Computed values

With ωB97M-V/C-PCM//B3LYP-D4, we obtain for the aqueous cleavage of the Si-B bond of SiH2(OH)-BH3⁻ (a cluster model of boron-doped silicon) by acid hydrolysis with H3O⁺ (3 further explicit waters, etchant at 1 mol/L, direct path with no adduct) (remark: this method missed its lab check; probably too high, as the hydronium must stay beside the bond) a ΔG‡(25 °C, largest rise from reactants or any earlier minimum) of 53.4 kJ mol⁻¹ and a lg(k/s⁻¹) per bond from Eyring theory at 25 °C and c(etchant) = 1 mol/L of 3.4.
With transition-state theory on RPBE//r2SCAN+rVV10, we obtain for the reaction H(g) + SiH2Cl* → SiH2* + HCl(g) (abstraction by a radical) at a surface C atom on (111) surface of diamond covered with hydrogen except at the reaction site (H on an adjacent C, 0.88 nm² surface cell) (remark: r2SCAN+rVV10 missed its lab check on barriers) a base-10 logarithm of the per-site rate (s⁻¹, per free site) of barrier crossing from the gas at 1 Torr and 700 °C of 3.8, a base-10 logarithm of the per-site rate (s⁻¹, per free site) of barrier crossing from the gas at 1 Torr and 900 °C of 4.1 and a base-10 logarithm of the per-site rate (s⁻¹, per free site) of barrier crossing from the gas at 1 Torr and 1100 °C of 4.3.
With rev-vdW-DF2 on r2SCAN+rVV10 geometries, we obtain for the reaction Ti-O + NH3 → Ti-NH2 + H-O of one molecule with one Ti-O bond in SrTiO3 glass (avg. over 3 typical bond sites) (remark: barely checked against measurements; a learned potential made the glass; probably about 0.2 eV too low, to judge by coupled cluster on molecules; the search is unsure in glasses with a metal; at some sites the attacked bond doesn't fully break) a TS energy (relative to the isolated molecule and bare glass) of 2.04 eV.
Calculations on a Zr atom (bonded to 6 O at 2.07 to 2.33 Å and 1 N at 2.35 Å; bonded to the added N; 3.0 Å into the monoclinic ZrO2(010) from the electrode's outer plane) at N on O's site (0.7 Å outside the electrode's outer plane) in a stack of metal-insulator-metal stack of monoclinic (010) ZrO2 with (001) TiN electrodes and an additional oxygen dose of 5.5 × 10¹⁴ atoms/cm² with LAK ΔSCF on r2SCAN geometries (remark: atoms' shifts narrowly missed their lab check; one small model of the interface; includes a wider rearrangement of the stack; atoms move off their sites; a final state screened by an electron from the metal, up to 1 eV under the poorly screened one; the oxide's binding energies are probably too high) yield a Zr 3d chemical shift with respect to ZrF4 vapour (solid's binding energy from the Fermi level, vapour's from the vacuum level) of -9.09 eV.
With r2SCAN, we obtain for an O atom (neighbours Ga at 1.91 Å (which has 4 O), In at 2.15 Å (4 O), In at 2.15 Å (6 O), Zn at 2.18 Å (5 O); 3.19 Å from the defect) at an O vacancy with one H 3.1 Å away (charge 0; as H on metal; the missing O was bonded to 2 In and 2 Ga; the metals nearest to the vacant site are Zn at 2.2 Å, In at 2.2 Å, In at 2.3 Å, In at 2.5 Å and Ga at 3.6 Å) in amorphous InGaZnO_x (In/Ga/Zn molar ratio 3/2/1) (remark: not checked against measurements; a learned potential made the glass; it may ionize in a larger cell; this form is never the stable one in HSE06) a ¹⁷O isotropic hyperfine coupling constant of -66.9 MHz, a ¹⁷O hyperfine tensor eigenvalue closest to zero of -60.1 MHz, a ¹⁷O hyperfine coupling A_yy (intermediate-magnitude principal value) of -60.3 MHz and a largest-magnitude principal value of the ¹⁷O hyperfine tensor of -80.3 MHz.
Calculations on the reaction CH3CH2I* → C2H5* + I* on Ru(0001) precovered with 1.3 hfac per nm² (1.59 nm² cell, hfac: hexafluoroacetylacetonate) with RPBE//rev-vdW-DF2 (remark: the clean surface's cell may differ in width; further bonds break past the saddle) yield a change in apparent activation energy relative to the clean surface, both measured from the gas phase of -0.05 eV.
Calculations on interstitial C near the interface of Al2O3 on 4H-SiC(0001) (1.0 Å into the amorphous Al2O3 from interface 1, the Si face, (0001), of 4H-SiC against Al2O3, bonded to 1 O + 1 Si at charge +2, bonded to 1 Al + 1 H + 1 O + 1 Si at charge -2) with HSE06 (remark: one site in one model; the defect moves or rebonds away from this site) yield a M_tot (spin) for charge state -1 of 1 μ_B, a shortest bond length of the C atom, to H, charge state -1 of 1.103 Å, an IAO charge on the carbon atom (q = -1) of -0.56 e and a maximum Hirshfeld spin moment on a single atom (Si), charge state -1 of 0.54 μ_B.
Calculations on WZ AlN(0001) between (0001)-oriented ruthenium plates with no voltage across them (8 cation planes thick, hcp Ru strained to fit the film, abrupt single-domain model, with 1/3 N added for each outermost cation at its top interface, polarized toward the top interface) with TASK on r2SCAN+rVV10 geometries (remark: not checked against measurements) yield an internal electric field along the film normal (positive along the polarization) of -1.0 MV/cm.
With HSE06-D3(BJ)//r2SCAN+rVV10, we obtain for the reaction N-SiCl3* + NH2 → N-SiCl2(NH2)* + Cl (ligand's substitution by a radical; following N-H* + SiCl4 → N-SiCl3* + HCl; the grafted Si is bonded to one NH of the surface) on β-Si3N4(0001) with 6.0 NH2 and 6.0 NH per nm² (1.50 nm² cell) (remark: not checked against measurements; its electronic state is in doubt) a pre-desorption reaction energy, from separated reactants to adsorbed products of -0.72 eV and an energy required to desorb the gaseous product of 0.81 eV.
Calculations on Sn on B's site beside O on N's site in free-standing monolayer h-BN with HSE06 (remark: the conduction band edge is a weakly bound state; such values missed their lab check) yield a charge-state transition level (+1/0) under the CBM of 6.06 eV and a charge-state transition level (0/-1) under the CBM of 0.52 eV.
Calculations on gaseous Se(SMe)2 (name: bis(methanethiolato)selenium) with binary-encounter-Bethe (BEB) theory on G0W0 levels//ωB97X-D3(BJ) (remark: not checked against measurements) yield a k_ion (Maxwellian electrons, k_BT = 2 eV) of 9.6e-16 m³/s, a k_ion (Maxwellian electrons, k_BT = 3 eV) of 6.4e-15 m³/s, a k_ion (Maxwellian electrons, k_BT = 5 eV) of 3.5e-14 m³/s and a k_ion (Maxwellian electrons, k_BT = 10 eV) of 1.6e-13 m³/s.
With harmonic transition-state theory on rev-vdW-DF2, we obtain for NiCl2(ads) → NiCl(ads) + Cl(ads) on the Ni(111) surface (remark: this method missed its lab check on barriers) a log₁₀ of the forward rate constant k_f (s⁻¹) at 200 °C of 9.3, a log₁₀ of the forward rate constant k_f (s⁻¹) at 300 °C of 9.8, a log₁₀ of the forward rate constant k_f (s⁻¹) at 400 °C of 10.3, a log10(k_rev/s⁻¹) at 300 °C, per site at unit coverages of 11.3 and a log10 of the reactive sticking coefficient at 300 °C of 0.0.
With r2SCAN-D4/SMD//B3LYP-D4, we obtain for H3PO4-assisted hydrolysis of the Si-O bond of Si(CH2CH2CF3)(OH)2-OSiH3 in water (cluster model of a low-k film or silane monolayer) (3 additional explicit water molecules, 1 M etchant, associative mechanism) (remark: this method missed its lab check) a reactant-complex free energy at 25 °C, referenced to the free reactants of 26.8 kJ mol⁻¹, a G_rel of the 1st intermediate (adduct, T = 25 °C, referenced to separated reactants) of 74.1 kJ mol⁻¹, a G_rel of intermediate 2 (adduct, 25 °C, reference: reactants at infinite separation) of 82.9 kJ mol⁻¹, a Gibbs energy ΔG at 25 °C of transition state 3 (silicon–oxygen bond cleavage accompanied by hydrogen transfer) referenced to infinitely separated reactants of 81.4 kJ mol⁻¹ and a ΔG of the product complex vs. separated reactants (25 °C) of 37.6 kJ mol⁻¹.
With RPBE//rev-vdW-DF2, we obtain for the reaction Al(CH3CH(CH2)CH3)3Cl* → Al(CH3CH(CH2)CH3)2Cl* + CH3CH(CH2)CH3* on Al/Cu-terminated η2-CuAl(001) (axes b < c < a) (remark: this method puts whole depositions too far uphill) a Δ_rE for separately adsorbed species of -0.61 eV.
Calculations on an O atom (bonded to 2 Si at 1.65 to 1.67 Å with an angle of 138°; 2.4 Å from the defect's centre; 0.1 Å into the Si0.75Ge0.25 from the Si0.75Ge0.25/SiO2 interface at the channel's upper face) at a Si dangling bond (backed by one Ge, one O and one Si) with added Br (charge 0; 0.2 Å into the Si0.75Ge0.25 from the Si0.75Ge0.25/SiO2 interface at the channel's upper face) in a stack of HfO2/SiO2 bilayer on (001)-oriented Si0.75Ge0.25 epitaxially strained to the Si lattice with r2SCAN ΔSCF on HSE06 geometries (remark: atoms' shifts narrowly missed their lab check; one small model of the interface; the alloy is an ordered stand-in; includes this model's interface dipole) yield an O 1s CLS vs. the average BE in the interior of the defect-free a-SiO2 layer atop the channel of -0.83 eV.
With r2SCAN, we obtain for a complex of W at the Hf position and La at the Hf position in monoclinic HfO2 (most stable geometry for each charge state) (remark: not checked against measurements) an Ω_rel at q = 0 of 8.9 Å3.
Calculations on a C atom (in C11H24HfN3, which has no bond to the surface; bonded to H, 2 C and Hf; one of 5 alike) of reacted HfCp(NMe2)3 (turned into C11H24HfN3 (with H from the slab, with no bond to the surface)) on O-terminated TiN(111) (1 ML of O on the sites of the next N layer, with H on one third of the O atoms) (coverage = 0.62/nm2) with r2SCAN ΔSCF on r2SCAN+rVV10 geometries (remark: not checked against measurements; an idealized termination; other products may be lower) yield an initial-state part of the C 1s shift (relative to C bonded to H, 2 C and Hf in gaseous HfCp(NMe2)3, after adding the adsorbate-free surface's work function) of 1.33 eV.
With harmonic transition-state theory on rev-vdW-DF2, we obtain for the elementary step SiH2I2* → SiHI2* + H* on NiSi(111) (Ni/Si termination, I precoverage 5.2 nm⁻²) (in-plane cell area 1.16 nm²) (remark: this method missed its lab check on clean surfaces' barriers; the layer rearranges into a higher form than its reference, and a lower one may exist; an adsorbed state may be short-lived) a log10(k_rev/s⁻¹) at 300 °C, per site at unit coverages of 7.2.
With scalar-relativistic ωB97M-V, we obtain for an isolated system of one neutral osmium atom and one neutral mercury atom (lowest state found, impact parameter b = 0, vs. E_cm) (remark: not checked against measurements) a distance of closest approach at 300 eV of 1.027 Å, a distance of closest approach at 1000 eV of 0.785 Å and a distance of closest approach at 3000 eV of 0.592 Å.
Calculations on the reaction MoO2(acac)2* → MoO(acac)2* + O* on Mo(110) precovered with 1.1 acac per nm² (1.75 nm² cell, acac: acetylacetonate) with harmonic transition-state theory on optB88-vdW//rev-vdW-DF2 (remark: the same calculation in rev-vdW-DF2 missed its lab check on clean surfaces' barriers; the saddle has no imaginary mode on a rigid slab; the search may have missed a lower arrangement of the layer; may be too fast, as any rise to the separated fragments isn't counted) yield a log10 of the reactive sticking probability at 300 °C, assuming no blocking by the layer of 0.0.
With RPBE//r2SCAN+rVV10, we obtain for the removal of one surface atom as Si(g) on 4H-SiC(000-1), with one H on each top C atom (0.98 nm² cell) (remark: not checked against measurements; an upper bound; on the hexagonally stacked one of this polytype's two terraces) an E_removal (easiest site found, any ligands from the surface) of 11.65 eV.
Calculations on the reaction In(N2H4)* + 3 F* → In vacancy + InF3(N2H4)(g) at a top In atom (originally bonded to 6 F) on InF3 (01-12) (surface area of 1.17 nm² per cell) with HSE06-D3(BJ)//r2SCAN+rVV10 (remark: not checked against measurements) yield a desorption energy (E_des) of the etch product of 4.78 eV.
With HSE06 on r2SCAN geometries, we obtain for an O atom (bonded to 1 In and 2 Ga; 3.93 Å from the defect) at an O vacancy holding one H (charge -1; as H on metal; the missing O was bonded to 1 In and 2 Ga; nearest metals In at 1.8 Å, Ga at 1.8 Å, Ga at 2.4 Å, Ga at 3.2 Å and Ga at 3.3 Å) in amorphous In-Ga-Zn oxide (In:Ga:Zn = 1:4:1) (remark: such values missed their lab check; a learned potential made the glass; metals trap two of the electrons, and in HSE06 such forms are almost never as stable as charge +1) a ¹⁷O C_Q of 6.30 MHz.
With LDA, we obtain for polar orthorhombic (Pca21) Hf0.5Zr0.5O2 with Y on 12.5% of the cation sites and F on 6.25% of the anion sites (stress-free, one quasi-random Hf14Zr14Y4O60F4 cell, uniform polarization reversal with the polar and spacer layers swapping roles) (remark: the same calculation in r2SCAN+rVV10 missed its lab check; real films switch at far lower fields) an intrinsic coercive field for forward switching, from the steepest slope of the energy path of 10.8 MV/cm and a backward intrinsic coercive field (maximum-slope estimate from the switching path) of 4.2 MV/cm.
With HSE06 on r2SCAN geometries, we obtain for a Zn atom (bonded to 4 O; 3.87 Å from the defect) at an O vacancy (charge 0; the missing O was bonded to 1 In and 3 Zn; nearest metals In at 1.8 Å, Zn at 1.9 Å, Zn at 2.1 Å, Zn at 2.7 Å and Zn at 3.7 Å) in amorphous In-Ga-Zn oxide (In:Ga:Zn = 5:1:6) (remark: such values missed their lab check; a learned potential made the glass) an electric quadrupole interaction constant C_Q(⁶⁷Zn) of 20.0 MHz.
Calculations on Co at the Ti position in rutile TiO2 in P4_2/mnm (spin magnetic moments of 2 and 1 μB in charge states +1 and 0, respectively) with HISS (remark: one charge is never the lowest (negative U); the same atoms are lower as another defect; a lower electronic state was found; depends on the cell's size; such values missed their lab check) yield an accepting-mode phonon energy ħΩ for charge state +1, along the +1/0 configuration coordinate of 31 meV, a lattice relaxation energy in charge state 0, starting from the relaxed structure of charge state +1 of 1.51 eV, a Huang–Rhys factor S for relaxation in charge state 0 from the geometry of charge state +1 of 47, an accepting-mode phonon energy ħΩ for charge state 0, along the +1/0 configuration coordinate of 28 meV and an emission linewidth at 0 K for electron capture by the +1 charge state of 0.51 eV.
With r2SCAN+rVV10//rev-vdW-DF2, we obtain for Si3H8* → SiH3SiH2* + SiH3* on the (100) face of CoSi, Co/Si-terminated, with 3.4 CO nm⁻² preadsorbed (in-plane cell area 1.17 nm²) (remark: the same calculation in rev-vdW-DF2 missed its lab check on clean surfaces' barriers; it may split as it lands; the barrier may be too low, as DFT didn't follow the whole path; the slab's lower magnetic state isn't used) an activation barrier relative to the adsorbed reactant of 0.71 eV.
With binary-encounter-Bethe (BEB) theory on G0W0 levels//ωB97X-D3(BJ), we obtain for gaseous TaCl4(NSi2H6) (name: tetrachloro(disilylamido)tantalum) (remark: not checked against measurements) a σ_max (total electron-impact ionization) of 28.5 Å² and an electron energy at the ionization cross section maximum of 68 eV.
With optB88-vdW//rev-vdW-DF2, we obtain for the reaction Co(tmeda)Cl2* → CoCl2* + tmeda* on Si-terminated CoSi2(111) precovered with 6.1 I per nm² (1.49 nm² cell, tmeda: tetramethylethylenediamine) (remark: the same calculation in rev-vdW-DF2 missed its lab check on clean surfaces' barriers; an adsorbed state may be short-lived; the layer rearranges into a higher form than its reference, and a lower one may exist; the search may have missed a lower arrangement of the layer; getting through the layer probably has a higher barrier) an activation barrier relative to the adsorbed reactant of 0.58 eV.
With HSE06+rVV10 on r2SCAN+rVV10 geometries, we obtain for single Sc atom on freestanding monolayer 1H-MoTe2 with a V_Mo defect (remark: not checked against measurements; a trap on the path costs more to leave; leaving the opening costs more) a permeation barrier across the sheet, referenced to the landing site of 0.01 eV.
With r2SCAN, we obtain for vacancy-mediated migration of Be in C1 Mo1 in P-6m2 (occupying the Mo lattice site, associated with a missing Mo atom) (remark: this method missed its lab check) a diffusion activation energy at constant vacancy concentration of 1.96 eV.
Calculations on CH2CHCH adsorbate on the Si-terminated (011) surface of IrSi (axis setting b < a < c) precovered with 15.3 Si atoms per nm² (in-plane cell area 1.57 nm²) with rev-vdW-DF2 (remark: this method missed its lab check on clean surfaces; the surface itself rearranges; an adsorbed state may be short-lived; the layer is metastable) yield a reaction energy of formation from gaseous CH4 and gaseous H2 of 2.33 eV and a change in adsorption energy relative to the clean surface (positive = weaker binding) of -0.04 eV.